First-principles data

ordered Ge₀.₁₈₇₅Si₀.₈₁₂₅ (No. 8) (+0.8% (001) biaxial strain) was studied in GFN1-xTB (tight binding) (remark: doubtful), where its electron effective mass equals 0.34 mₑ.
When BP (zincblende, F-43m) is measured, the electron mass is 0.67 m_e (300 K). Within LDA, wurtzite BP (P63mc) is found to have an electron effective mass of 0.35 mₑ.